Computed values

r2SCAN ΔSCF on r2SCAN+rVV10 geometries run on (101) face of alpha-cristobalite SiO₂ carrying 4.9 hydroxyls per square nanometre as single silanols, O atom (in C3H11AlNO3; bonded to 2 O) of the adsorbed product of the step O-AlH2(NMe3)* + O3 → O-AlH(NMe3)(OOOH)* (earlier: AlH3(NMe3) binds at O-H and loses H as H2), 0.61 nm⁻² coverage (remark: its lab check passed, but had no case like this; the product may have lower forms) finished: initial-state part of the O 1s shift (relative to the substrate's own line) = 3.77 eV
r2SCAN ΔSCF on r2SCAN+rVV10 geometries run on hydroxylated anatase TiO₂(001) surface (4.7 terminal OH/nm²), O atom (in C6H18N3O3Ti; bonded to 2 O) of the adsorbed product of the step O-Ti(NMe2)3* + O3 → O-Ti(NMe2)2(NMeCH2-OOOH)* (earlier: Ti(NMe2)4 binds at O-H and loses NMe2 as HNMe2), 0.78 nm⁻² coverage (remark: not checked against measurements; the real surface's full reconstruction is left out; the product may have lower forms) finished: initial-state part of the O 1s shift (relative to O bonded to 2 O in gaseous O3) = -4.27 eV
r2SCAN ΔSCF on r2SCAN+rVV10 geometries run on bare (-111) surface of monoclinic ZrO₂, O atom (bonded to N, and to Zr of the surface) of intact adsorbed N2O, 0.75 nm⁻² coverage (remark: its lab check passed, but had no case like this) finished: initial-state part of the O 1s shift (relative to the substrate's own line) = 3.80 eV
r2SCAN ΔSCF on r2SCAN+rVV10 geometries run on Si(111), with one Cl on each top Si atom, O atom (in O2Ru; bonded to Ru, and to Si of the surface) of reacted RuO4 (split into ClO2Ru (with Cl from the slab, on Si) and 2 × O (on Si)), coverage 0.87 per nm² (remark: not checked against measurements; other products may be lower) finished: initial-state part of the O 1s shift (relative to O bonded to Ru in gaseous RuO4) = -1.36 eV
r2SCAN ΔSCF on r2SCAN+rVV10 geometries run on (0001) face of hexagonal-phase La₂O₃ after hydroxylation, with OH at an areal density of 10.0 nm⁻², surface O atom (bonded to H and 3 La, and to Al of the adsorbate; 0.1 Å above the adsorbate-free surface's top heavy atom) beside the adsorbed product of the step O-H* + O-AlMeCl* → (O)2AlCl* + CH4 (earlier: AlMe2Cl monomer binds at O-H and loses Me as CH4), 0.83 nm⁻² coverage (remark: its lab check passed, but had no case like this; one of several forms of this termination; the surface is metastable, as it has a lower form; the substrate's O line converged slowly; the product may have lower forms) finished: initial-state part of the O 1s shift (relative to the substrate's own line) = 1.66 eV
r2SCAN ΔSCF on r2SCAN+rVV10 geometries run on hydroxylated monoclinic HfO2(-111), with 2.3 terminal OH and 2.3 bridging OH per nm², O atom (in C4FeO4; bonded to C; one of 2 alike) of the adsorbed product of the step Fe(CO)5 → Fe(CO)4* + CO, coverage 0.76 per nm² (remark: its lab check passed, but had no case like this; the product may have lower forms) finished: initial-state part of the O 1s shift (relative to the substrate's own line) = 2.49 eV
PBEsol ΔSCF on HSE06 geometries run on a-ZrO₂-coated a-Al₂O₃, O atom (bonded to 3 Zr at 2.02 to 2.12 Å; 2.7 Å from the defect's centre; 4.3 Å into the amorphous ZrO2 from the interface) at an O vacancy (charge +1; spin moment 1 μB; 5.6 Å into the amorphous ZrO2 from the interface) in a stack (remark: atoms' shifts narrowly missed their lab check; one small model of the interface; includes a wider rearrangement of the stack) finished: initial-state part of the O 1s shift (relative to the same atom without the defect) = 0.21 eV, final-state (screening) part of the O 1s shift (relative to the same atom without the defect) = -0.09 eV
r2SCAN ΔSCF on r2SCAN+rVV10 geometries run on β-Si3N4(0001) with 6.0 Si-H and 6.0 NH per nm², O atom (bonded to N of the surface) of reacted O3 (split into OH (with H from the slab, on Si), O (on Si) and O (on N)), 0.67 nm⁻² coverage (remark: not checked against measurements; other products may be lower) finished: initial-state part of the O 1s shift (relative to O bonded to O in gaseous O3) = -1.46 eV
PBEsol ΔSCF on HSE06 geometries run on a-La₂O₃-coated a-HfO₂, O atom (bonded to 4 La at 2.37 to 2.52 Å; 2.7 Å from the defect's centre; 3.1 Å into the amorphous La2O3 from the interface) at an O vacancy (charge +1; spin moment 1 μB; 3.5 Å into the amorphous La2O3 from the interface) in a stack (remark: atoms' shifts narrowly missed their lab check; one small model of the interface) finished: initial-state part of the O 1s shift (relative to the same atom without the defect) = 0.13 eV, final-state (screening) part of the O 1s shift (relative to the same atom without the defect) = -0.07 eV
r2SCAN ΔSCF on r2SCAN+rVV10 geometries run on zinc-blende ZnS(110), with one H2S for each top Zn, a third of them split into SH and H, O atom (in OH; bonded to H, and to S of the surface; accepting an H bond from S, donating an H bond to S) of reacted atomic O (turned into OH (with H from the slab, on S)), coverage 0.82 per nm² (remark: not checked against measurements; the surface is metastable, as it has a lower form; other products may be lower) finished: initial-state part of the O 1s shift (relative to O bonded to 2 H in gaseous H2O) = 1.57 eV
r2SCAN ΔSCF on r2SCAN+rVV10 geometries run on bare In₀.₅Ga₀.₅As(110) surface, O atom (bonded to C) of intact adsorbed CO, 0.69 nm⁻² coverage (remark: not checked against measurements; the alloy is an ordered stand-in) finished: initial-state part of the O 1s shift (relative to O bonded to C in gaseous CO) = 1.02 eV
r2SCAN ΔSCF on r2SCAN+rVV10 geometries run on hydroxylated wurtzite ZnO(0001) (5.6 bridging OH/nm²), O atom (in HO2; bonded to H and O, and to Zn of the surface; donating an H bond to O) of the adsorbed product of the step OH* + H2O2 → OOH* + H2O, 0.92 nm⁻² coverage (remark: not checked against measurements; the slab has an unscreened polarization field; the product may have lower forms) finished: initial-state part of the O 1s shift (relative to O bonded to H and O in gaseous H2O2) = -2.10 eV
PBEsol ΔSCF on HSE06 geometries run on SiO2 on Si(001) under 1.5% biaxial compression, O atom (bonded to 2 Si at 1.64 to 1.68 Å with an angle of 135°; 3.0 Å from the defect's centre; 0.4 Å into the Si from the interface) at a Si vacancy (charge -1; spin moment 1 μB; 2.1 Å into the Si from the interface) in a stack (remark: atoms' shifts narrowly missed their lab check; one small model of the interface) finished: initial-state part of the O 1s shift (relative to the same atom without the defect) = -0.44 eV, final-state (screening) part of the O 1s shift (relative to the same atom without the defect) = -0.23 eV
r2SCAN ΔSCF on r2SCAN+rVV10 geometries run on hydroxylated bixbyite In2O3(111), with 3.4 bridging OH per nm², O atom (in HO2; bonded to O, and to 2 In of the surface) of the adsorbed product of the step OH* + H2O2 → OOH* + H2O, coverage 0.56 per nm² (remark: the product may have lower forms) finished: initial-state part of the O 1s shift (relative to the substrate's own line) = 1.70 eV